First-principles data

At the DFT-HSE06 level, a hafnium-on-yttrium substitution (next to 2 Al and 6 Zn) in Y4Zn3Al intermetallic in Pmmm (on 1 of 16 sublattice sites) shows a substitutional energy of 0.80 eV. According to DFT-r2SCAN, a sodium-on-titanium substitution in δ-titanium nitride (on 1 of 27 sublattice sites) has a substitutional energy of 2.79 eV. According to DFT-r2SCAN, Li substituting for Zn in NbPd5Zn in P4/mmm (1 in 4) has a substitutional energy of 0.80 eV. At the DFT-HSE06 level, a gallium-on-aluminum substitution in NbNi2Al intermetallic in P63/mmc (on 1 of 8 sublattice sites) (remark: doubtful: it includes the strain energy of another functional's geometry) shows a substitutional energy of 0.30 eV. According to PET-OMat-S (machine-learned potential), an antimony-on-silicon substitution in SiBi3S6 in Cmc21 (on 1 of 4 sublattice sites) has a substitutional energy of 1.12 eV. At the DFT-HSE06 level, an indium-on-silicon substitution (next to 1 Ge, 4 Si and 5 W) in W3GeSi5 in Fmm2 (on 1 of 15 sublattice sites) (remark: doubtful: it includes the strain energy of another functional's geometry) shows a substitutional energy of 2.38 eV. At the DFT (LDA) level, a sodium-on-tungsten substitution in ε-ditungsten carbide (on 1 of 18 sublattice sites) (remark: doubtful: it includes the strain energy of another functional's geometry) shows a substitutional energy of 1.84 eV. According to vdW-DF2, Sb substituting for Bi in Sc2PBi in P63/mmc (1 in 8) (remark: doubtful: it includes the strain energy of another functional's geometry) has a substitutional energy of -0.54 eV. At the DFT-HSE06 level, a hafnium-on-zirconium substitution (8-fold site) in ZrNiCuAl intermetallic in P-6m2 (on 1 of 8 sublattice sites) (remark: doubtful: it includes the strain energy of another functional's geometry) shows a substitutional energy of 0.09 eV. According to DFT-HSE06, a scandium-on-yttrium substitution (next to 1 Bi, 2 P and 3 Te) in Y6BiP2Te3 in P-1 (on 1 of 18 sublattice sites) has a substitutional energy of 0.67 eV. According to DFT-PBEsol, a tin-on-antimony substitution in titanium niobium antimonide (TiNb2Sb) in P42/mmc (on 1 of 8 sublattice sites) has a substitutional energy of 0.42 eV. At the vdW-DF3-opt1 level, a magnesium-on-silver substitution in Y5Rh2Ag intermetallic in Fmmm (on 1 of 4 sublattice sites) (remark: doubtful: it includes the strain energy of another functional's geometry) shows a substitutional energy of 0.87 eV. At the r2SCAN+SOC level, a cadmium-on-lithium substitution in lithium beryllium antimonide (LiBeSb) in Cmc21 (on 1 of 8 sublattice sites) shows a substitutional energy of 2.64 eV. According to DFT-HSE06, In substituting for Ga (site 3 of 5) in Ga7BAs4Sb4 in Amm2 (1 in 14) (remark: doubtful: it includes the strain energy of another functional's geometry) has a substitutional energy of 0.33 eV. At the DFT-r2SCAN level, Pb substituting for W in WPt2 in Immm (1 in 9) shows a substitutional energy of 2.13 eV. At the DFT-PBEsol level, Mo substituting for V (site 3 of 3) in Ta4V3Rh in P4/mmm (1 in 12) shows a substitutional energy of -0.41 eV. At the DFT-HSE06 level, a bismuth-on-antimony substitution in In2Al2As3Sb in P3m1 (on 1 of 4 sublattice sites) shows a substitutional energy of 0.58 eV. According to PET-MAD-S 1.6 (machine-learned potential), a germanium-on-carbon substitution (site 1 of 3) in Nb6C3N in R3 (on 1 of 12 sublattice sites) has a substitutional energy of 3.30 eV. According to DFT-r2SCAN, Ni substituting for Cu in CuFeCoGe2 in P2/c (1 in 6) has a substitutional energy of -0.34 eV. According to DFT-r2SCAN, Ta substituting for Nb in Mg3Nb6O11 in P-3m1 (1 in 12) has a substitutional energy of -0.02 eV. According to DFT-PBEsol, a tin-on-phosphorus substitution (next to 4 In) in In7AlP2Sb6 in Pm (on 1 of 4 sublattice sites) has a substitutional energy of 0.56 eV. According to GAM, an iron-on-zinc substitution (site 1 of 3) in Hg2Zn3Se3Te2 in Cm (on 1 of 9 sublattice sites) (remark: doubtful: it includes the strain energy of another functional's geometry) has a substitutional energy of 1.37 eV. According to SOGGA, an yttrium-on-lanthanum substitution in La2Rh2In intermetallic in P4/mbm (on 1 of 12 sublattice sites) (remark: doubtful: it includes the strain energy of another functional's geometry) has a substitutional energy of -0.09 eV. At the DFT-r2SCAN level, an antimony-on-tungsten substitution in wolframite-type magnesium tungstate in P2/c (on 1 of 4 sublattice sites) (remark: doubtful) shows a substitutional energy of 5.34 eV. According to MACE-MPA-0 (machine-learned potential), a bismuth-on-silicon substitution in hafnium silicide (Hf3Si2) in P4/mbm (on 1 of 12 sublattice sites) has a substitutional energy of 2.51 eV. At the DFT-PBEsol level, a manganese-on-hafnium substitution in ordered Hf0.5Ti0.5Rh3 in P4/mmm (on 1 of 4 sublattice sites) shows a substitutional energy of 2.60 eV. According to optB88-vdW, a ruthenium-on-vanadium substitution (site 1 of 3) in pentavanadium octasulfide in C2/m (on 1 of 10 sublattice sites) (remark: doubtful: it includes the strain energy of another functional's geometry) has a substitutional energy of 1.40 eV. According to r2SCAN+rVV10+SOC, Bi substituting for Se in CuAlSeTe in I212121 (1 in 8) has a substitutional energy of 2.46 eV. At the DFT-PBEsol level, an iodine-on-tellurium substitution in Sn2AsTe in R-3m (on 1 of 7 sublattice sites) shows a substitutional energy of -0.31 eV. According to rVV10, a phosphorus-on-sulfur substitution (site 2 of 2) in selenium monosulfide in P212121 (on 1 of 16 sublattice sites) has a substitutional energy of 0.73 eV. At the SevenNet-0 (machine-learned potential) level, a copper-on-nickel substitution in RhPt9Ni2 intermetallic in P4/mmm (on 1 of 8 sublattice sites) shows a substitutional energy of -0.20 eV. At the DFT-HSE06 level, Mn substituting for Ta in TaNb2MoC2 in P3m1 (1 in 4) shows a substitutional energy of 2.05 eV.